With LC-ωPBE, we obtain for a Si dangling bond (backed by three Si, a model of the Pb1 centre) near the interface of interface between SiO2 and Si(001) in model 2 (1.1 Å into the Si from interface 2, total charge 0, reaction: Si• + HF → Si-F + H) (remark: one path at one site in one model; the released atom ends up bonded, not free; an end point may not be fully relaxed; the products have a lower arrangement; not checked against measurements) an energy of the final state relative to the neutral dangling bond alone and HF in the gas of -0.04 eV.